Calculated properties

Al (Fm-3m), Mn-F pair (Mn on Al's site and F off-centre on a vacant Al site), 108-site supercell / PBEsol on rescaled r²SCAN geometries (remark: not checked against measurements; takes r2SCAN's k-mesh correction, which is too large for this functional; may include binding to the vacancy beside F; may not be converged with the k-mesh; only an order of magnitude, with no vibrational entropy) / log₁₀ K_pair at 100 °C (dilute-limit equilibrium ratio of pair concentration to the product of isolated-solute concentrations, all per host atom): 2.2 / log₁₀ K_pair at 400 °C (dilute-limit equilibrium ratio of pair concentration to the product of isolated-solute concentrations, all per host atom): 1.7
Cu (Fm-3m, No. 225), pair of substitutional In and Pt atoms on the Cu sublattice, 108-atom host supercell / RPBE on rescaled r²SCAN geometries (remark: not checked against measurements; only an order of magnitude, with no vibrational entropy) / log₁₀ K_pair at 100 °C (dilute-limit equilibrium ratio of pair concentration to the product of isolated-solute concentrations, all per host atom): 2.2 / log₁₀ K_pair at 400 °C (dilute-limit equilibrium ratio of pair concentration to the product of isolated-solute concentrations, all per host atom): 1.9